At the ωB97M-V//ωB97X-D3(BJ) level, gaseous RhO(hfac)(CO)2 (hfac: hexafluoroacetylacetonate) (remark: a species has a lower, rearranged form) shows an energy of the singlet relative to the triplet of 8.4 kJ/mol.